Within DFT (r2SCAN), Pb3UO6 (Pnma) is found to have a first-neighbor distance r(U–O) of 2.01 Å and a first-neighbor distance r(Pb–O) of 2.23 Å.

C14H13BrHgI2N4 (P-1) was studied in r2SCAN+rVV10, where its first-neighbor distance r(C–H) equals 1.08 Å, its first-neighbor distance r(C–N) equals 1.32 Å, its nearest-neighbour spacing d(C–C) equals 1.37 Å, its first-neighbor distance r(C–Br) equals 1.90 Å, its first-neighbor distance r(Hg–N) equals 2.32 Å and its first-neighbor distance r(Hg–I) equals 2.73 Å.

Zr2Sn (P4/nmm) was studied in DFT (r2SCAN), where its nearest-neighbour spacing d(Zr–Zr) equals 2.93 Å and its first-neighbor distance r(Zr–Sn) equals 2.95 Å.

GdInF6 (Fm-3m) was studied in DFT (r2SCAN), where its first-neighbor distance r(In–F) equals 2.07 Å and its first-neighbor distance r(Gd–F) equals 2.22 Å.

Within DFT (r2SCAN), Ni8IrS8 (Fm-3m) is found to have a first-neighbor distance r(Ni–S) of 2.13 Å and a first-neighbor distance r(Ir–S) of 2.40 Å.

NaLiY2Cl8 (Cmmm) was studied in r2SCAN+rVV10, where its first-neighbor distance r(Li–Cl) equals 2.55 Å, its first-neighbor distance r(Y–Cl) equals 2.59 Å and its first-neighbor distance r(Na–Cl) equals 2.73 Å.

Within DFT (r2SCAN), YCuHfS4 (Imma) is found to have a first-neighbor distance r(Cu–S) of 2.31 Å, a first-neighbor distance r(Hf–S) of 2.54 Å and a first-neighbor distance r(Y–S) of 2.69 Å.

Within r2SCAN+rVV10, Sr2BiF (Cmce) is found to have a first-neighbor distance r(Sr–F) of 2.47 Å and a first-neighbor distance r(Sr–Bi) of 3.23 Å.

Ag4BiF7 (C2/m) was studied in r2SCAN+rVV10, where its first-neighbor distance r(Bi–F) equals 2.19 Å and its first-neighbor distance r(Ag–F) equals 2.27 Å.

Within DFT (r2SCAN), Hf4NiSi (P4/mcc) is found to have a nearest-neighbour spacing d(Ni–Ni) of 2.60 Å, a nearest-neighbour spacing d(Si–Si) of 2.60 Å and a first-neighbor distance r(Hf–Ni) of 2.73 Å.

Within DFT (r2SCAN), Tl2PbNp3O12 (R-3m) is found to have a first-neighbor distance r(Np–O) of 1.84 Å, a first-neighbor distance r(Tl–O) of 2.69 Å and a first-neighbor distance r(Pb–O) of 2.85 Å.

PbHg2ZnF8 (P2/m) was studied in DFT (r2SCAN), where its first-neighbor distance r(Zn–F) equals 2.03 Å, its first-neighbor distance r(Hg–F) equals 2.31 Å and its first-neighbor distance r(Pb–F) equals 2.46 Å.

Within r2SCAN+U, CoCr2GeO6 (R3) is found to have a first-neighbor distance r(Ge–O) of 1.86 Å, a first-neighbor distance r(Cr–O) of 1.96 Å and a first-neighbor distance r(Co–O) of 2.00 Å.

Within DFT (r2SCAN), Fr2LiAsO4 (Cmc21) is found to have a first-neighbor distance r(As–O) of 1.70 Å, a first-neighbor distance r(Li–O) of 1.93 Å and a first-neighbor distance r(Fr–O) of 3.13 Å.

Within DFT (r2SCAN), WNiRh2 (Pmmn) is found to have a first-neighbor distance r(Ni–Rh) of 2.61 Å and a first-neighbor distance r(W–Rh) of 2.61 Å.

Li2MnCrSe4 (P2/m) was studied in DFT (r2SCAN), where its first-neighbor distance r(Cr–Se) equals 2.55 Å, its first-neighbor distance r(Mn–Se) equals 2.59 Å and its first-neighbor distance r(Li–Se) equals 2.73 Å.

Ag5AuZn6 (Cmmm) was studied in DFT (r2SCAN), where its first-neighbor distance r(Ag–Zn) equals 2.70 Å and its first-neighbor distance r(Au–Zn) equals 2.70 Å.

Within DFT (r2SCAN), V3W3Sn2 (R32) is found to have a first-neighbor distance r(V–W) of 2.51 Å and a first-neighbor distance r(V–Sn) of 2.75 Å.

Y6C2TeS3 (C2/m) was studied in DFT (r2SCAN), where its first-neighbor distance r(Y–C) equals 2.46 Å, its first-neighbor distance r(Y–S) equals 2.65 Å and its first-neighbor distance r(Y–Te) equals 2.95 Å.

Hf3FeAl3Ge2 (P-62m) was studied in DFT (r2SCAN), where its first-neighbor distance r(Fe–Al) equals 2.49 Å, its first-neighbor distance r(Hf–Fe) equals 2.60 Å and its first-neighbor distance r(Al–Ge) equals 2.61 Å.

VO(HPO4)·4H2O (P-1) was studied in r2SCAN+U+rVV10, where its first-neighbor distance r(H–O) equals 0.97 Å, its first-neighbor distance r(P–O) equals 1.52 Å and its first-neighbor distance r(V–O) equals 1.59 Å.

Within DFT (r2SCAN), HfCu4Au (F-43m) is found to have a nearest-neighbour spacing d(Cu–Cu) of 2.43 Å, a first-neighbor distance r(Cu–Au) of 2.86 Å and a first-neighbor distance r(Hf–Cu) of 2.86 Å.

MgTi2C (R-3m) was studied in DFT (r2SCAN), where its first-neighbor distance r(Ti–C) equals 2.11 Å and its nearest-neighbour spacing d(Mg–Mg) equals 3.09 Å.

Rh5Pt7 (C2/m) was studied in DFT (r2SCAN), where its nearest-neighbour spacing d(Pt–Pt) equals 2.72 Å and its first-neighbor distance r(Rh–Pt) equals 2.73 Å.